DFT results

1. S$_4$SnY$_5$ in No. 87: HSE06 DOS near E$_F$ (about ±0.2 eV) 0.351 states/eV per atom